amorphous 1:1:4 indium-gallium-zinc oxide, In atom (with a share of the trapped electrons; neighbours O at 2.19, 2.28, 2.34 and 2.63 Å; nearest metal In at 3.36 Å; 1.83 Å from the defect) at an O vacancy (charge 0; the missing O was bonded to 2 In and 2 Zn; nearest metals In at 1.8 Å, In at 2.2 Å, Zn at 2.4 Å, Zn at 3.0 Å and Zn at 3.4 Å) by LAK on r²SCAN geometries (remark: such values missed their lab check, which had only other elements; a learned potential made the glass; it may ionize in a larger cell) -> C_Q(¹¹⁵In) 301 MHz, asymmetry ηQ of the quadrupole coupling tensor 0.56
amorphous In-Ga-Zn oxide (In:Ga:Zn = 5:1:6), In atom (bonded to 4 O; to 5 O without the defect; 2.54 Å from the defect) at an O vacancy holding one H (charge +1; as H on metal; the missing O was bonded to 2 In and 2 Zn; nearest metals Zn at 2.0 Å, In at 2.3 Å, Zn at 2.4 Å, In at 2.5 Å and Zn at 2.9 Å) by HSE06 on r²SCAN geometries (remark: such values missed their lab check, which had only other elements; a learned potential made the glass) -> C_Q(¹¹⁵In) 373 MHz
a-InGaZnO4, In atom (bonded to 6 O at 2.10 to 2.38 Å), defect-free quenched configuration #3 by DFT-r2SCAN (remark: such values missed their lab check, which had only other elements; a learned potential made the glass) -> C_Q(¹¹⁵In) -109 MHz, asymmetry ηQ of the quadrupole coupling tensor 0.65
amorphous In-Ga-Zn oxide (In:Ga:Zn = 10:1:1), In atom (bonded to 6 O; 3.87 Å from the defect) at an O vacancy holding two H (charge +2; as one H on metal and a hydroxyl; the missing O was bonded to 3 In and 1 Zn; nearest metals In at 1.9 Å, In at 2.3 Å, Zn at 2.6 Å, In at 2.8 Å and In at 3.4 Å) by LAK on r²SCAN geometries (remark: such values missed their lab check, which had only other elements; a learned potential made the glass) -> C_Q(¹¹⁵In) -346 MHz
amorphous 4:1:1 indium-gallium-zinc oxide, In atom (bonded to 6 O at 2.13 to 2.41 Å), defect-free quenched configuration #1 by HSE06 on r²SCAN geometries (remark: such values missed their lab check, which had only other elements; a learned potential made the glass; the sign means little, as η is near 1) -> C_Q(¹¹⁵In) 153 MHz
amorphous In-Ga oxide (In:Ga = 1:1), In atom (bonded to 5 O and 1 H; to 6 O without the defect; 2.09 Å from the defect) at an O vacancy holding one H (charge -1; as H on metal; the missing O was bonded to 1 In and 2 Ga; nearest metals In at 1.5 Å, Ga at 1.7 Å, Ga at 2.7 Å, Ga at 3.5 Å and In at 3.7 Å) by LAK on r²SCAN geometries (remark: such values missed their lab check, which had only other elements; a learned potential made the glass; metals trap two of the electrons, and in HSE06 such forms are almost never as stable as charge +1) -> C_Q(¹¹⁵In) 213 MHz
amorphous In-Zn-O with In:Zn = 1:1, In atom (bonded to 5 O at 2.07 to 2.25 Å), defect-free quenched configuration #4 by DFT-r2SCAN (remark: such values missed their lab check, which had only other elements; a learned potential made the glass) -> C_Q(¹¹⁵In) 180 MHz, asymmetry ηQ of the quadrupole coupling tensor 0.50
amorphous 3:1:1 indium-gallium-zinc oxide, In atom (bonded to 6 O; 4.00 Å from the defect) at an O vacancy (charge 0; the missing O was bonded to 3 In and 1 Ga; nearest metals In at 2.1 Å, In at 2.1 Å, Ga at 2.2 Å, In at 2.4 Å and In at 2.6 Å) by DFT-r2SCAN (remark: such values missed their lab check, which had only other elements; a learned potential made the glass; it may ionize in a larger cell) -> C_Q(¹¹⁵In) 257 MHz, asymmetry ηQ of the quadrupole coupling tensor 0.69
amorphous In-Zn oxide (In:Zn = 1:3), In atom (bonded to 5 O and 1 H; to 5 O without the defect; 2.10 Å from the defect) at interstitial H (charge -1; as H on metal; nearest metals Zn at 1.8 Å, Zn at 1.9 Å, In at 2.1 Å, Zn at 2.9 Å and Zn at 3.0 Å) by DFT-r2SCAN (remark: such values missed their lab check, which had only other elements; a learned potential made the glass; usually not the lowest form at this charge) -> C_Q(¹¹⁵In) 195 MHz, asymmetry ηQ of the quadrupole coupling tensor 0.17
amorphous 4:2:3 indium-gallium-zinc oxide, In atom (bonded to 5 O; 3.85 Å from the defect) at interstitial H (charge -1; as H on metal; nearest metals In at 1.9 Å, In at 2.1 Å, In at 3.0 Å, Zn at 3.3 Å and Ga at 3.6 Å) by DFT-r2SCAN (remark: such values missed their lab check, which had only other elements; a learned potential made the glass; usually not the lowest form at this charge; the sign means little, as η is near 1) -> C_Q(¹¹⁵In) 83 MHz, asymmetry ηQ of the quadrupole coupling tensor 0.95
amorphous In2O3, In atom (bonded to 6 O at 2.12 to 2.40 Å), defect-free, quenched sample 4 by DFT-r2SCAN (remark: such values missed their lab check, which had only other elements; a learned potential made the glass) -> C_Q(¹¹⁵In) 274 MHz, asymmetry ηQ of the quadrupole coupling tensor 0.30
amorphous 2:2:1 indium-gallium-zinc oxide, In atom (bonded to 5 O; 2.35 Å from the defect) at interstitial H (charge +1; as a hydroxyl; nearest metals In at 2.3 Å, In at 2.6 Å, In at 2.7 Å, In at 2.7 Å and Ga at 3.0 Å) by DFT-r2SCAN (remark: such values missed their lab check, which had only other elements; a learned potential made the glass; includes a lasting rearrangement of the glass) -> C_Q(¹¹⁵In) 99 MHz, asymmetry ηQ of the quadrupole coupling tensor 0.30
amorphous In-Ga oxide (In:Ga = 3:1), In atom (bonded to 6 O; 3.88 Å from the defect) at interstitial H (charge -1; as a hydroxyl; nearest metals In at 2.6 Å, In at 2.6 Å, In at 2.6 Å, In at 2.8 Å and In at 3.1 Å) by DFT-r2SCAN (remark: such values missed their lab check, which had only other elements; a learned potential made the glass; it may ionize in a larger cell; metals trap two of the electrons, and in HSE06 such forms are almost never as stable as charge +1; includes a lasting rearrangement of the glass) -> C_Q(¹¹⁵In) -76 MHz, asymmetry ηQ of the quadrupole coupling tensor 0.84
amorphous 1:2:1 indium-gallium-zinc oxide, In atom (bonded to 5 O and 1 H; to 5 O without the defect; 1.90 Å from the defect) at interstitial H (charge -1; as H on metal; nearest metals Zn at 1.8 Å, In at 1.9 Å, Zn at 2.8 Å, Ga at 3.0 Å and Zn at 3.2 Å) by DFT-r2SCAN (remark: such values missed their lab check, which had only other elements; a learned potential made the glass; usually not the lowest form at this charge; includes a lasting rearrangement of the glass) -> C_Q(¹¹⁵In) -198 MHz, asymmetry ηQ of the quadrupole coupling tensor 0.28
amorphous 2:1:1 indium-gallium-zinc oxide, In atom (bonded to 5 O; 3.34 Å from the defect) at interstitial H (charge +1; as a hydroxyl; nearest metals Zn at 2.4 Å, Ga at 2.5 Å, In at 2.6 Å, In at 2.7 Å and In at 2.7 Å) by DFT-r2SCAN (remark: such values missed their lab check, which had only other elements; a learned potential made the glass) -> C_Q(¹¹⁵In) 197 MHz, asymmetry ηQ of the quadrupole coupling tensor 0.52
amorphous 1:3:2 indium-gallium-zinc oxide, In atom (with a share of the trapped electrons; neighbours O at 2.23, 2.36 and 2.37 Å; nearest metal Ga at 3.01 Å; 3.85 Å from the defect) at interstitial H (charge -1; as a hydroxyl; nearest metals Ga at 2.4 Å, Ga at 2.5 Å, Ga at 2.5 Å, Ga at 2.7 Å and In at 3.3 Å) by DFT-r2SCAN (remark: such values missed their lab check, which had only other elements; a learned potential made the glass; it may ionize in a larger cell; metals trap two of the electrons, and in HSE06 such forms are almost never as stable as charge +1) -> C_Q(¹¹⁵In) 241 MHz, asymmetry ηQ of the quadrupole coupling tensor 0.73
amorphous In-Ga-Zn oxide (In:Ga:Zn = 3:1:2), In atom (bonded to 6 O at 2.14 to 2.45 Å), defect-free, quenched sample 2 by r²SCAN with semicore states (remark: such values missed their lab check, which had only other elements; a learned potential made the glass) -> C_Q(¹¹⁵In) 236 MHz
amorphous In-Ga-Zn oxide (In:Ga:Zn = 1:1:2), In atom (bonded to 5 O and 1 H; to 5 O without the defect; 1.97 Å from the defect) at interstitial H (charge -1; as H on metal; nearest metals Zn at 1.5 Å, In at 2.0 Å, In at 3.3 Å, Zn at 3.6 Å and In at 3.7 Å) by LAK on r²SCAN geometries (remark: such values missed their lab check, which had only other elements; a learned potential made the glass; usually not the lowest form at this charge; includes a lasting rearrangement of the glass) -> C_Q(¹¹⁵In) 275 MHz
amorphous 1:4:1 indium-gallium-zinc oxide, In atom (with a share of the trapped electrons; neighbours O at 2.11, 2.14, 2.15, 2.31 and 2.51 Å; nearest metal In at 2.92 Å; 2.91 Å from the defect) at interstitial H (charge -1; as a hydroxyl; nearest metals Ga at 2.4 Å, Zn at 2.6 Å, In at 2.8 Å, In at 2.9 Å and Ga at 3.2 Å) by HSE06 on r²SCAN geometries (remark: such values missed their lab check, which had only other elements; a learned potential made the glass; metals trap two of the electrons, and in HSE06 such forms are almost never as stable as charge +1) -> C_Q(¹¹⁵In) 329 MHz, asymmetry ηQ of the quadrupole coupling tensor 0.27
amorphous 2:1:2 indium-gallium-zinc oxide, In atom (bonded to 5 O; 3.91 Å from the defect) at an O vacancy (charge 0; the missing O was bonded to 1 In, 1 Ga and 2 Zn; nearest metals Zn at 1.5 Å, Ga at 1.7 Å, In at 1.9 Å, Zn at 2.6 Å and Zn at 3.6 Å) by HSE06 on r²SCAN geometries (remark: such values missed their lab check, which had only other elements; a learned potential made the glass) -> C_Q(¹¹⁵In) -253 MHz
amorphous In-Zn-O with In:Zn = 5:1, In atom (bonded to 6 O; 2.85 Å from the defect) at interstitial H (charge +1; as a hydroxyl; nearest metals In at 2.5 Å, In at 2.7 Å, In at 2.8 Å, In at 2.8 Å and In at 2.9 Å) by LAK on r²SCAN geometries (remark: such values missed their lab check, which had only other elements; a learned potential made the glass) -> C_Q(¹¹⁵In) -218 MHz
amorphous 5:1:3 indium-gallium-zinc oxide, In atom (bonded to 6 O at 2.13 to 2.34 Å), defect-free quenched configuration #1 by LAK on r²SCAN geometries (remark: such values missed their lab check, which had only other elements; a learned potential made the glass) -> C_Q(¹¹⁵In) -163 MHz
amorphous 3:2:1 indium-gallium-zinc oxide, In atom (bonded to 6 O at 2.09 to 2.21 Å), defect-free quenched configuration #1 by HSE06 on r²SCAN geometries (remark: such values missed their lab check, which had only other elements; a learned potential made the glass; the sign means little, as η is near 1) -> C_Q(¹¹⁵In) -91 MHz
amorphous 2:3:1 indium-gallium-zinc oxide, In atom (bonded to 5 O at 2.08 to 2.20 Å), defect-free quenched configuration #1 by LAK on r²SCAN geometries (remark: such values missed their lab check, which had only other elements; a learned potential made the glass) -> C_Q(¹¹⁵In) 154 MHz